Q: What does DFT-LDA give for monoclinic CdSnO3 [C2/m] (biaxially strained by +1% in the (001) plane)?
A: The energy relative to the unstrained cell is 1.431 meV/atom and the mean in-plane stress, positive in tension is 1.868 GPa.

Task: estimate the PET-OMat-S (machine-learned potential) result for tetragonal BiCoS3 [P4mm] (uniaxial strain ε = +2% along [001]) (remark: doubtful: it relaxed to a cell whose proportions differ from the given one's by over 8%).
Answer: energy relative to the unstrained cell 0.839 meV/atom and uniaxial stress, positive in tension 0.642 GPa

Task: estimate the LAK result for a free-standing 2D crystal of LiBr (biaxial strain ε_∥ = +3.2%).
Answer: energy relative to the unstrained cell 11.30 meV/atom and mean in-plane stress, positive in tension 1.012 N/m

Task: estimate the MACE-MPA-0 (machine-learned potential) result for monoclinic NaYC2O6 [C2] (under uniaxial strain of +1.6% in the [100] direction, other dimensions fixed).
Answer: energy relative to the unstrained cell 0.854 meV/atom and uniaxial stress, positive in tension 1.348 GPa

Task: estimate the DFT (PBE) result for orthorhombic BaPbSn2O6 [Amm2] (biaxially strained by +1.6% in the (001) plane).
Answer: energy relative to the unstrained cell 5.710 meV/atom and mean in-plane stress, positive in tension 3.999 GPa

Task: estimate the DFT-LDA result for trigonal CdAl2HfO6 [P-3m1] (biaxially strained by +3% in the (0001) plane).
Answer: energy relative to the unstrained cell 14.22 meV/atom and mean in-plane stress, positive in tension 6.921 GPa

Q: What does DFT (PBE) give for tetragonal Si2GeSn [P-4m2] (biaxially strained by -1.5% in the (001) plane)?
A: The energy relative to the unstrained cell is 4.350 meV/atom and the mean in-plane stress, positive in tension is -1.839 GPa.

Q: What does PBE+D3(BJ) give for tetragonal AsF5 [I4/m] (biaxially strained by +1.6% in the (001) plane)?
A: The energy relative to the unstrained cell is -0.786 meV/atom and the mean in-plane stress, positive in tension is 0.290 GPa.